{"compound": "Zr2IrNiGe4", "space_group": "Pm", "system": "-1.5% uniaxial strain along [001]", "method": "DFT (LDA)", "calculated bandgap energy [eV]": 0.00}